Computed values

With r2SCAN, we obtain for Mg₂CdZnO₄ in I4̄2m a calculated minimum direct energy gap of 1.91 eV.

Calculations on the (101̄1) Pt₃CuAs₈ surface in R3̄ with r²SCAN+rVV10 yield a γ_surf of 1.19 J m⁻².